Compound; Space group; System; Functional; Remark; Result
Si4CGe3; Pm; point defect S_C (site 2 of 2), on 1 of 4 sublattice sites; DFT (PBEsol); doubtful; "M_tot per cell 0.423 Bohr magnetons; maximum site-projected spin moment 0.035 Bohr magnetons"
RuNi2Si6; Immm; (001) surface, 11.7 Å film; DFT (PBE); -; calculated band gap Eg 0.0 eV